First-principles data

Within r²SCAN+rVV10, hexagonal KSnSb in P63mc is found to have a Pugh's ratio B/G of 1.61, a vl of 3.31 km s⁻¹, a sound velocity vT (shear mode) of 1.93 km s⁻¹, a Debye-averaged speed of sound of 2.14 km s⁻¹, a Debye characteristic temperature of 193 K and a κph,min of 0.37 W m-1 K-1.

monoclinic PbCPH6Br3 in Pm was studied in r²SCAN shifted to the HSE06 gap + SOC, where its refractive index in the long-wavelength limit equals 2.18, its high-frequency relative permittivity equals 4.76, its real refractive index (589 nm) equals 2.44, its optical birefringence (λ → ∞) equals 0.091, its birefringence (λ = 589 nm) equals 0.139 and its threshold energy for direct absorption of 1 per micrometer equals 1.36 eV.

triclinic Cu2Se3O6 in P-1 was studied in r²SCAN+rVV10, where its electron effective mass m* (in-plane) equals 15 m₀, its electron density-of-states effective mass equals 5.8 m₀, its effective conduction band density of states (300 K) equals 3.5e+20 per cm³, its energy separation to the next conduction band of the same spin equals 0.04 eV, its mh* equals 6.1 m₀ and its hole effective mass parallel to the layers equals 10 m₀.

orthorhombic LiLa4NiO8 in Cmmm was studied in r²SCAN+U, where its site-averaged Ni spin moment (incl. induced contributions) equals 1 μB.